DFT results

(2×2) phase of fcc-site O on Ir(111) at 1/4 ML coverage, C atom (in CF; bonded to F, and to O and Ir of the surface) of reacted CF2 (split into CF (on Ir and O) and F (on Ir)), at a coverage of 0.98/nm² | RPBE ΔSCF on r²SCAN+rVV10 geometries (remark: its lab check passed, but had no case like this; other products may be lower) | carbon 1s electron binding energy below the Fermi level after calibration against a single experimental peak: 287.06 eV
the gas-phase dissociative ionization e⁻ + HfCp(OMe) → HfCp⁺ + OCH3 + 2 e⁻ | r²SCAN-D4//ωB97X-D3(BJ) (remark: not checked against measurements; a ground state's spin is unsure) | 0 K thermochemical threshold energy: 11.05 eV
dissociation of Al(N(CH$_{3}$)$_{2}$)2Cl* into Al(N(CH$_{3}$)$_{2}$)2* and Cl* on Al/Sc-terminated Al$_{3}$Sc(111) | optB88-vdW//rev-vdW-DF2 (remark: the same calculation in rev-vdW-DF2 missed its lab check) | forward activation barrier from the adsorbed reactant: 0.49 eV | transition-state energy relative to the gas-phase reactant: -1.73 eV
In-Ga-O in the amorphous phase (In:Ga at. ratio 1:2), H atom (neighbours Ga at 1.68 Å (which has 4 O), Ga at 1.70 Å (4 O); nearest O at 2.47 and 2.52 Å) at an O vacancy holding one H (charge 0; as H on metal; the missing O was bonded to 1 In and 2 Ga; nearest metals Ga at 1.6 Å, Ga at 1.7 Å, In at 2.9 Å, Ga at 3.1 Å and Ga at 3.2 Å) | LAK on r²SCAN geometries (remark: not checked against measurements; a learned potential made the glass; this form is never the stable one in HSE06) | ¹H isotropic hyperfine coupling constant: 7.3 MHz | ¹H HFCC (smallest-magnitude principal component): 6.5 MHz | ¹H hyperfine interaction along the principal axis of second-strongest coupling: 6.7 MHz | principal hyperfine parameter A$_{ii}$ of ¹H (largest in magnitude): 8.7 MHz
bare Cu(111), reaction Ru(dmbd)(CO)3 → Ru(dmbd)(CO)2* + CO* (Ru(dmbd)(CO)3 = tricarbonyl(2,3-dimethylbutadiene)ruthenium) at a full inhibitor layer of ethanol (bound by EtOH → C2H5O* + ½ H2; 4.7 per nm²), less one molecule per cell,, 1.48 nm² cell | r²SCAN+rVV10 (remark: an unconfirmed saddle; the inhibitors move aside, over an unknown barrier) | d$_{TS}$(Ru–C), reacting atoms: 2.75 Å | d$_{TS}$(C–Cu), reacting atoms: 1.87 Å
rebonded SB steps on clean Si(001)-(2×1), reaction AsH2C(CH3)3(g) → AsHC(CH3)3* + H* (dissociative adsorption) at two neighbouring rebonded atoms at a step's foot (bare Si and bare Si), 4.73 nm² simulation cell | rev-vdW-DF2//r²SCAN+rVV10 (remark: r2SCAN+rVV10 missed its lab check on barriers; a structure isn't fully relaxed; its electronic state is in doubt; the steps were kept buckled, though a level form with spins is lower in some methods) | reverse reaction barrier: 1.27 eV
clean (110) surface of molybdenum, reaction [C2H3O]* + Hf(NMe2)4 → NMe2* + [C2H3O]Hf(NMe2)3* (Hf(NMe2)4 = tetrakis(dimethylamido)hafnium) at a full inhibitor layer of acetic acid (bound by AcOH → C2H3O* + O* + ½ H2; 3.9 per nm²), 1.54 nm² periodic slab model | rev-vdW-DF2//r²SCAN+rVV10 (remark: not checked against measurements) | apparent barrier (transition state vs. separated reactants): 0.38 eV | E$_{a}$ from the adsorbed state: 1.14 eV | reaction energy with the products still adsorbed, referenced to the separated reactants: -0.25 eV
gaseous Sb(iPr)Cl, name: chloro(isopropyl)antimony | ωB97M-V//ωB97X-D3(BJ) (remark: not checked against measurements) | adiabatic EA: 1.47 eV
β-Si3N4 (P63/m), N on Si's site, charge +1, Cs symmetry, local vibrational mode: the only one, mostly of atoms other than the defect's N, in a phonon gap | HSE06 at r²SCAN's lattice (remark: its lab check passed, but had no case like this) | harmonic wavenumber ν̃: 843 cm-1
gas-phase reaction GeMe3(NHEt) → GeHMe3 + HN=CHMe | ωB97M(2)//PBE0-D3(BJ) (remark: not checked against measurements) | ΔH$_{rxn}$ at 298 K: 99.7 kJ mol⁻¹
alpha-Al$_{2}$O$_{3}$ (R-3c, #167), Al$_\text{i}$, charge 0, spin 1/2, about C3 symmetry, nucleus: O with 4 Al at 1.81 to 2.02 Å, 1.81 Å from the atom with the most spin, mean of 3 alike | PBEsol on HSE06 geometries (remark: the state is in doubt; the sign means little, as η is near 1) | quadrupolar coupling constant χ of oxygen-17: -1.54 MHz
OH⁻-induced splitting of the Si–O bond in the borosilicate glass model SiF$_{3}$-OB(OH)$_{2}$ under aqueous conditions, 3 additional explicit water molecules, 1 M etchant, associative mechanism | ωB97M-V/SMD//B3LYP-D4 (remark: this method missed its lab check) | reactant-complex free energy at 25 °C, referenced to the free reactants: -20.1 kJ mol⁻¹ | Gibbs free energy difference ΔG at 25 °C of transition state 1 (Si-O formation accompanied by H transfer) with respect to the sum of the isolated reactants: -4.4 kJ mol⁻¹ | Gibbs free energy of the first intermediate (adduct) relative to the separated reactants at 25 °C: -87.4 kJ mol⁻¹ | Gibbs free energy of TS2 (Si–O bond formation) relative to the separated reactants at 25 °C: -52.4 kJ mol⁻¹ | G$_{rel}$ of intermediate 2 (adduct, 25 °C, reference: reactants at infinite separation): -64.4 kJ mol⁻¹ | free energy of TS3 with respect to the isolated reactants at 25 °C for Si–O bond cleavage with 3 hydrogen transfers: -23.3 kJ mol⁻¹
vapor-phase conversion of GaF$_{3}$ and SiH$_{3}$ into GaF$_{2}$ and SiH$_{3}$F by an abstraction mechanism | ωB97X-D3(BJ) | 298 K reaction entropy at 1 bar: 8.1 J/(mol K) | ΔZPE of reaction: 8.7 kJ mol⁻¹
O-site N dopant in amorphous InGaZnO (In/Ga/Zn = 2/1/2), O site originally coordinated by Zn (1.97 Å) and two In (2.04, 2.09 Å), E$_{F}$ at the CBM, referenced to ½N$_{2}$ and ½O$_{2}$ | HSE06 (relaxed in HSE06) (remark: a learned potential made the glass; not checked against measurements, and a related check on crystals missed; one site in one model) | defect formation energy, q = +1: 5.39 eV | defect formation energy, q = 0: 4.60 eV | defect formation energy, q = -1: 4.49 eV
WSi$_{2}$(001)/Pca2_1-Hf$_{0.5}$Zr$_{0.5}$O$_{2}$(001)/WSi$_{2}$(001) junction in short circuit with Si termination of both electrodes, 8 cation planes thick, ordered alloy, tetragonal WSi2 strained to fit the film, abrupt single-domain model, polarization counted from cubic fluorite, at the interface that the polarization points away from | r²SCAN+rVV10 (remark: not checked against measurements) | 2D density of Hf(film)···W(electrode) close contacts: 1.9 per nm² | smallest interatomic separation between film-side Hf and electrode-side W: 4.00 Å | average Hf(film)–W(electrode) contact distance: 4.00 Å
bare Ru(0001), reaction [C2H3O2]* + Ru(cymene)(chd) → [C2H3O2]Ru(cymene)* + chd (Ru(cymene)(chd) = (1,3-cyclohexadiene)(p-cymene)ruthenium) at a full inhibitor layer of acetic acid (bound by AcOH → C2H3O2* + ½ H2; 7.6 per nm²), less one molecule per cell,, 1.57 nm² cell, gas at 10 Pa | transition-state theory on optB88-vdW//r²SCAN+rVV10 (remark: not checked against measurements; a spectator ligand has slipped on or left its metal; an unconfirmed saddle; with estimated vibrations) | log10 of the net turnover frequency in s⁻¹ at 150 °C, neglecting competing reactions: -27.4 | log10 of the net turnover frequency in s⁻¹ at 250 °C, neglecting competing reactions: -22.2 | log10 of the net turnover frequency in s⁻¹ at 350 °C, neglecting competing reactions: -18.7